Simulation summary

crystal; space group; case; method; maximum power factor per unit relaxation time (PF/τ) at 300 K [×10¹⁰ W/(m K² s)]; maximum power factor per unit relaxation time (PF/τ) at 600 K [×10¹⁰ W/(m K² s)]; maximum power factor per unit relaxation time (PF/τ) at 900 K [×10¹⁰ W/(m K² s)]
La3CuGeS7; P63; electrons; HSE06 + SOC; 6.8; 14; 20